When SnTaVS6 (P312) is calculated with PBEsol+DMFT, the maximum long-time d-shell magnetic moment in the paramagnetic phase is 1.310 Bohr magnetons, the instantaneous d-shell moment (maximum over sites) is 2.101 Bohr magnetons and the quasiparticle mass renormalization is 2.214.